First-principles data

Crystal & Case & Functional & Remark & Result \\
\hline
SiOCH, modeled as methylated amorphous SiO$_2$ with 2.8 Si-CH$_3$ and 1.4 OH per nm² & reaction O-H* + Ru(acac)2(CO)2 → O-Ru(acac)(CO)2* + Hacac (Ru(acac)2(CO)2 = bis(acetylacetonato)dicarbonylruthenium), 1.45 nm² surface unit cell, gas-phase pressure of 10 Pa & transition-state theory on rev-vdW-DF2//r2SCAN+rVV10 & this method missed its lab check on sticking probabilities; one patch of a glass that a learned potential made; the product can fall back, so it assumes a further step that takes 1 s; the slab may have a lower form & log10 of the net rate per site in s⁻¹ at 150 °C, for this reaction in the absence of competing ones -10.5; log10 of the net rate per site in s⁻¹ at 250 °C, for this reaction in the absence of competing ones -8.2; log10 of the net rate per site in s⁻¹ at 350 °C, for this reaction in the absence of competing ones -6.8; log10 of the net rate per site in s⁻¹ at 450 °C, for this reaction in the absence of competing ones -5.9 \\
clean Ru(0001) & reaction [C2H2N3]H* + HfCp(NMe2)3 → [C2H2N3]Hf(C5H5)(NMe2)2* + HNMe2 (HfCp(NMe2)3 = (cyclopentadienyl)tris(dimethylamido)hafnium) at a full inhibitor layer of 1,2,4-triazole (bound by triazole → C2H3N3*; 3.8 per nm²), 1.57 nm² surface unit cell, gas-phase pressure of 10 Pa & transition-state theory on optB88-vdW//r2SCAN+rVV10 & not checked against measurements; with estimated vibrations & log10 of the net rate per site in s⁻¹ at 150 °C, for this reaction in the absence of competing ones -13.2; log10 of the net rate per site in s⁻¹ at 250 °C, for this reaction in the absence of competing ones -12.0; log10 of the net rate per site in s⁻¹ at 350 °C, for this reaction in the absence of competing ones -11.2 \\
clean W(110) & reaction Hf(MeCp)2Me(OMe) → Hf(MeCp)2(OMe)* + Me* (Hf(MeCp)2Me(OMe) = methoxo(methyl)bis(methylcyclopentadienyl)hafnium) at a full inhibitor layer of butanal (bound by butanal → C4H7O* + ½ H2; 4.0 per nm²), less one molecule per cell,, 1.48 nm² surface unit cell, gas-phase pressure of 10 Pa & transition-state theory on optB88-vdW//r2SCAN+rVV10 & not checked against measurements; from a constrained structure, not a true saddle; the inhibitors move aside, over an unknown barrier; the product can fall back, so it assumes a further step that takes 1 s; with estimated vibrations & log10 of the net rate per site in s⁻¹ at 150 °C, for this reaction in the absence of competing ones -34.8; log10 of the net rate per site in s⁻¹ at 250 °C, for this reaction in the absence of competing ones -31.3; log10 of the net rate per site in s⁻¹ at 350 °C, for this reaction in the absence of competing ones -29.1 \\
a-Si$_3$N$_4$ slab terminated by NH$_2$ (4.3 nm⁻²) and NH (4.3 nm⁻²) & reaction N-H* + Ru(EtCp)2 → N-Ru(EtCp)* + EtCpH (Ru(EtCp)2 = bis(ethylcyclopentadienyl)ruthenium) at a full inhibitor layer of pivalic acid (bound by tBuCOOH + NH2* → C5H9O2* + NH3; 3.4 per nm²), 1.16 nm² surface unit cell, gas-phase pressure of 10 Pa & transition-state theory on HSE06-D3(BJ)//r2SCAN+rVV10 & not checked against measurements; a structure isn't fully relaxed; from a constrained structure, not a true saddle; its edge-sharing tetrahedra may be unusually reactive; one patch of a glass that a learned potential made; the final products' energy is unknown; the slab has a lower form; with estimated vibrations & log10 of the net rate per site in s⁻¹ at 150 °C, for this reaction in the absence of competing ones -115.3; log10 of the net rate per site in s⁻¹ at 250 °C, for this reaction in the absence of competing ones -93.5; log10 of the net rate per site in s⁻¹ at 350 °C, for this reaction in the absence of competing ones -78.7 \\
amorphous HfO$_2$ with 6.7 OH per 100 Å² of surface & reaction [C4H9S]* + MoCl5 → Cl* + [C4H9S]MoCl4 at a full inhibitor layer of butanethiol (bound by BuSH + OH* → C4H9S* + H2O; 3.3 per nm²), less one molecule per cell,, 1.19 nm² surface unit cell, gas-phase pressure of 10 Pa & transition-state theory on HSE06-D3(BJ)//r2SCAN+rVV10 & not checked against measurements; from a constrained structure, not a true saddle; in the adsorbed product the ligand only bridges to the surface; one patch of a glass that a learned potential made; the products lie above the transition state; with estimated vibrations & log10 of the net rate per site in s⁻¹ at 250 °C, for this reaction in the absence of competing ones 4.1; log10 of the net rate per site in s⁻¹ at 400 °C, for this reaction in the absence of competing ones 4.1; log10 of the net rate per site in s⁻¹ at 550 °C, for this reaction in the absence of competing ones 4.0 \\
amorphous Al$_2$O$_3$ with 7.2 OH per 100 Å² of surface & reaction O-H* + MoCl5 → O-MoCl4* + HCl at a full inhibitor layer of hexafluoroacetylacetone (enol) (bound by Hhfac + OH* → C5HO2F6* + H2O; 2.7 per nm²), 1.11 nm² surface unit cell, gas-phase pressure of 10 Pa & transition-state theory on HSE06-D3(BJ)//r2SCAN+rVV10 & not checked against measurements; one patch of a glass that a learned potential made; the slab has a lower form; with estimated vibrations & log10 of the net rate per site in s⁻¹ at 250 °C, for this reaction in the absence of competing ones -22.0; log10 of the net rate per site in s⁻¹ at 400 °C, for this reaction in the absence of competing ones -17.7; log10 of the net rate per site in s⁻¹ at 550 °C, for this reaction in the absence of competing ones -14.9 \\